According to r2SCAN+rVV10, double perovskite YbNaCs2Cl6 has an occupation n_5p per Cs atom of 6.0, a centroid of the occupied Cs 5p PDOS (E_VBM = 0) of -5.81 eV, an occupation n_5d per Yb atom of 2.0, an occupation n_4f per Yb atom of 13.1, a centroid of the occupied Yb 4f PDOS (E_VBM = 0) of -1.39 eV and an occupation n_3p per Cl atom of 5.6.

At the r2SCAN+rVV10 level, BeYKTe3 in Cmcm shows an occupation n_3p per K atom of 6.0, a centroid of the occupied K 3p PDOS (E_VBM = 0) of -14.02 eV, an occupation n_4d per Y atom of 1.8, an occupation n_5s per Te atom of 1.7, a centroid of the occupied Te 5s PDOS (E_VBM = 0) of -10.55 eV and an occupation n_5p per Te atom of 4.6.

At the r2SCAN+rVV10 level, C16H18Cl2N2O10Pd in P-1 shows an occupation n_2p per C atom of 2.5, a centroid of the occupied C 2p PDOS (E_VBM = 0) of -5.52 eV, an occupation n_2p per O atom of 4.7, a centroid of the occupied O 2p PDOS (E_VBM = 0) of -4.08 eV, an occupation n_3p per Cl atom of 5.5 and a centroid of the occupied Cl 3p PDOS (E_VBM = 0) of -1.93 eV.

At the r²SCAN level, Ga4CuRh3 in I4/mmm shows an occupation n_4d per Rh atom of 8.4, an EF-referenced center of mass of the occupied Rh 4d partial DOS of -3.03 eV, an occupation n_3d per Cu atom of 9.7, an EF-referenced center of mass of the occupied Cu 3d partial DOS of -3.66 eV, an occupation n_4s per Ga atom of 1.0 and an EF-referenced center of mass of the occupied Ga 4s partial DOS of -7.95 eV.

According to r²SCAN, Nb3LaO9 in C2/m has an occupation n_2p per O atom of 4.8 and a centroid of the occupied O 2p PDOS (E_VBM = 0) of -2.38 eV.

At the r²SCAN level, TaNi15Sb4 in P4/mmm shows an occupation n_5d per Ta atom of 4.1, an EF-referenced center of mass of the occupied Ta 5d partial DOS of -3.85 eV, an occupation n_3d per Ni atom of 8.9, an EF-referenced center of mass of the occupied Ni 3d partial DOS of -2.17 eV, an occupation n_5s per Sb atom of 1.6 and an EF-referenced center of mass of the occupied Sb 5s partial DOS of -11.11 eV.

According to r²SCAN, AuCuSeS3 in P21/m has an occupation n_3d per Cu atom of 9.7, a centroid of the occupied Cu 3d PDOS (E_VBM = 0) of -2.09 eV, an occupation n_5d per Au atom of 9.3, a centroid of the occupied Au 5d PDOS (E_VBM = 0) of -4.75 eV, an occupation n_4p per Se atom of 4.6 and a centroid of the occupied Se 4p PDOS (E_VBM = 0) of -2.85 eV.

At the r2SCAN+rVV10 level, HfHTeBr in R3m shows an occupation n_5p per Te atom of 4.3, a centroid of the occupied Te 5p PDOS (E_VBM = 0) of -2.05 eV, an occupation n_4p per Br atom of 5.2 and a centroid of the occupied Br 4p PDOS (E_VBM = 0) of -4.41 eV.

According to r²SCAN, Bi2WO6 in Pca21 has an occupation n_2p per O atom of 4.9 and a centroid of the occupied O 2p PDOS (E_VBM = 0) of -2.63 eV.

At the r²SCAN level, ZnAuLa in P-6m2 shows an occupation n_3d per Zn atom of 9.9 and an EF-referenced center of mass of the occupied Zn 3d partial DOS of -7.46 eV.

At the r²SCAN level, Cu2MgSrGe2 in P-3m1 shows an occupation n_3d per Cu atom of 9.7, an EF-referenced center of mass of the occupied Cu 3d partial DOS of -3.40 eV, an occupation n_4s per Ge atom of 1.7, an EF-referenced center of mass of the occupied Ge 4s partial DOS of -8.64 eV, an occupation n_4p per Ge atom of 3.8 and an EF-referenced center of mass of the occupied Ge 4p partial DOS of -2.68 eV.

At the r²SCAN level, TiCr2Co9 in R3m shows an occupation n_3d per Ti atom of 3.0, an EF-referenced center of mass of the occupied Ti 3d partial DOS of -2.65 eV, an occupation n_3d per Cr atom of 5.0, an EF-referenced center of mass of the occupied Cr 3d partial DOS of -2.82 eV, an occupation n_3d per Co atom of 7.8 and an EF-referenced center of mass of the occupied Co 3d partial DOS of -2.51 eV.

At the r²SCAN level, Cr8NiCu3S16 in R3m shows an occupation n_3d per Cu atom of 9.6, an EF-referenced center of mass of the occupied Cu 3d partial DOS of -2.23 eV, an occupation n_3d per Ni atom of 8.5, an EF-referenced center of mass of the occupied Ni 3d partial DOS of -2.44 eV, an occupation n_3d per Cr atom of 4.7 and an EF-referenced center of mass of the occupied Cr 3d partial DOS of -2.28 eV.

At the r²SCAN level, Eu6IO12 in R-3 shows an occupation n_5d per Eu atom of 1.1, an EF-referenced center of mass of the occupied Eu 5d partial DOS of -3.72 eV, an occupation n_4f per Eu atom of 6.3, an EF-referenced center of mass of the occupied Eu 4f partial DOS of -1.07 eV, an occupation n_5p per I atom of 1.5 and an EF-referenced center of mass of the occupied I 5p partial DOS of -7.84 eV.

At the r²SCAN level, ScRhAl2 in Cmcm shows an occupation n_3d per Sc atom of 1.7, an EF-referenced center of mass of the occupied Sc 3d partial DOS of -2.08 eV, an occupation n_4d per Rh atom of 8.5, an EF-referenced center of mass of the occupied Rh 4d partial DOS of -2.95 eV, an occupation n_3p per Al atom of 2.3 and an EF-referenced center of mass of the occupied Al 3p partial DOS of -3.06 eV.

At the r2SCAN+rVV10 level, GaYNa2I6 in R3 shows an occupation n_4d per Y atom of 1.8, an occupation n_4s per Ga atom of 1.9, a centroid of the occupied Ga 4s PDOS (E_VBM = 0) of -3.24 eV, an occupation n_4p per Ga atom of 1.1, an occupation n_5p per I atom of 5.4 and a centroid of the occupied I 5p PDOS (E_VBM = 0) of -1.80 eV.

According to r²SCAN, Pt7Rh2La3 in R-3m has an occupation n_5d per La atom of 2.1, an EF-referenced center of mass of the occupied La 5d partial DOS of -3.28 eV, an occupation n_4f per La atom of 0.2, an EF-referenced center of mass of the occupied La 4f partial DOS of -2.39 eV, an occupation n_4d per Rh atom of 8.3 and an EF-referenced center of mass of the occupied Rh 4d partial DOS of -2.21 eV.

At the r²SCAN level, Hf3Sc3MnN8 in R-3m shows an occupation n_3d per Mn atom of 5.1, an EF-referenced center of mass of the occupied Mn 3d partial DOS of -4.14 eV, an occupation n_3d per Sc atom of 1.4, an EF-referenced center of mass of the occupied Sc 3d partial DOS of -3.86 eV, an occupation n_5d per Hf atom of 2.1 and an EF-referenced center of mass of the occupied Hf 5d partial DOS of -4.49 eV.

At the r2SCAN+rVV10 level, sulfuric acid in C2/c shows an occupation n_1s per H atom of 0.4, a centroid of the occupied H 1s PDOS (E_VBM = 0) of -8.20 eV, an occupation n_3p per S atom of 1.3, a centroid of the occupied S 3p PDOS (E_VBM = 0) of -6.24 eV, an occupation n_2p per O atom of 4.8 and a centroid of the occupied O 2p PDOS (E_VBM = 0) of -2.77 eV.

According to r2SCAN+rVV10, C6H7BrN2O2 in Fdd2 has an occupation n_2p per N atom of 2.8, a centroid of the occupied N 2p PDOS (E_VBM = 0) of -7.97 eV, an occupation n_4p per Br atom of 5.7 and a centroid of the occupied Br 4p PDOS (E_VBM = 0) of -0.36 eV.

According to r²SCAN, Cu5Si2Se7 in C2 has an occupation n_3d per Cu atom of 9.7, an EF-referenced center of mass of the occupied Cu 3d partial DOS of -2.04 eV, an occupation n_3p per Si atom of 2.3, an occupation n_4p per Se atom of 4.7 and an EF-referenced center of mass of the occupied Se 4p partial DOS of -3.84 eV.

According to r²SCAN, Y3Rh2Cu in P4/mmm has an occupation n_4d per Y atom of 2.1, an EF-referenced center of mass of the occupied Y 4d partial DOS of -2.35 eV, an occupation n_4d per Rh atom of 8.4, an EF-referenced center of mass of the occupied Rh 4d partial DOS of -2.46 eV, an occupation n_3d per Cu atom of 9.7 and an EF-referenced center of mass of the occupied Cu 3d partial DOS of -3.13 eV.

According to r²SCAN, BiGaAu2 in Pmmn has an occupation n_5d per Au atom of 9.6, an EF-referenced center of mass of the occupied Au 5d partial DOS of -5.02 eV, an occupation n_4s per Ga atom of 1.5, an EF-referenced center of mass of the occupied Ga 4s partial DOS of -6.33 eV, an occupation n_4p per Ga atom of 2.1 and an EF-referenced center of mass of the occupied Ga 4p partial DOS of -3.79 eV.

According to r²SCAN, AlNiMgLa in Amm2 has an occupation n_5d per La atom of 2.6, an EF-referenced center of mass of the occupied La 5d partial DOS of -2.28 eV, an occupation n_4f per La atom of 0.2, an EF-referenced center of mass of the occupied La 4f partial DOS of -1.60 eV, an occupation n_3d per Ni atom of 8.9 and an EF-referenced center of mass of the occupied Ni 3d partial DOS of -2.09 eV.

At the r²SCAN level, ZnCuPdZr in F-43m shows an occupation n_3d per Zn atom of 10 and an EF-referenced center of mass of the occupied Zn 3d partial DOS of -7.16 eV.

According to r²SCAN, Al2CuFe in P4/mmm has an occupation n_3d per Fe atom of 7.1, an EF-referenced center of mass of the occupied Fe 3d partial DOS of -1.76 eV, an occupation n_3d per Cu atom of 9.7, an EF-referenced center of mass of the occupied Cu 3d partial DOS of -4.13 eV, an occupation n_3p per Al atom of 2.4 and an EF-referenced center of mass of the occupied Al 3p partial DOS of -4.30 eV.

According to r2SCAN+rVV10, SnPd4Te5 in C2/m has an occupation n_4d per Pd atom of 9.2, an EF-referenced center of mass of the occupied Pd 4d partial DOS of -3.40 eV, an occupation n_5s per Sn atom of 1.6, an EF-referenced center of mass of the occupied Sn 5s partial DOS of -7.50 eV, an occupation n_5p per Sn atom of 2.3 and an EF-referenced center of mass of the occupied Sn 5p partial DOS of -3.63 eV.

According to r2SCAN+rVV10, YCe3Tl4S8 in R-3m has an occupation n_4d per Y atom of 1.7, an occupation n_3p per S atom of 4.6 and a centroid of the occupied S 3p PDOS (E_VBM = 0) of -3.24 eV.

According to r²SCAN, Pt3Al in Pm-3m has an occupation n_5d per Pt atom of 8.9, an EF-referenced center of mass of the occupied Pt 5d partial DOS of -3.62 eV, an occupation n_3p per Al atom of 2.1 and an EF-referenced center of mass of the occupied Al 3p partial DOS of -5.02 eV.

According to r²SCAN, Ga4IrNi3La2 in P-4m2 has an occupation n_5d per La atom of 2.2, an EF-referenced center of mass of the occupied La 5d partial DOS of -2.70 eV, an occupation n_4f per La atom of 0.2, an EF-referenced center of mass of the occupied La 4f partial DOS of -1.74 eV, an occupation n_3d per Ni atom of 8.9 and an EF-referenced center of mass of the occupied Ni 3d partial DOS of -1.83 eV.

According to r2SCAN+rVV10, CaN2H6Br2 in C2/m has an occupation n_2p per N atom of 4.4, a centroid of the occupied N 2p PDOS (E_VBM = 0) of -4.15 eV, an occupation n_1s per H atom of 0.5, a centroid of the occupied H 1s PDOS (E_VBM = 0) of -5.75 eV, an occupation n_4p per Br atom of 5.7 and a centroid of the occupied Br 4p PDOS (E_VBM = 0) of -0.80 eV.

According to r2SCAN+U, Cs4Fe3F10 in Cmce has an occupation n_5p per Cs atom of 6.0, a centroid of the occupied Cs 5p PDOS (E_VBM = 0) of -8.08 eV, an occupation n_3d per Fe atom of 6.2, a centroid of the occupied Fe 3d PDOS (E_VBM = 0) of -3.33 eV, an occupation n_2p per F atom of 5.8 and a centroid of the occupied F 2p PDOS (E_VBM = 0) of -4.71 eV.